Computed values

[DFT (PBEsol)] Al₄SbAs₃ [P4̄3m], selenium substituting for antimony (Se_{Sb}), 1/4 substitution: computed widest gap near the Fermi level = 0.711 eV, computed gap between filled and empty levels = 0.000 eV